First-principles data

PBEsol predicts that γ-P₃N₅ (uniaxial strain ∥ [001]: -3.6%, transverse dimensions constant) has an energy relative to the unstrained cell of 7.753 meV/atom and a uniaxial stress, positive in tension of -7.374 GPa.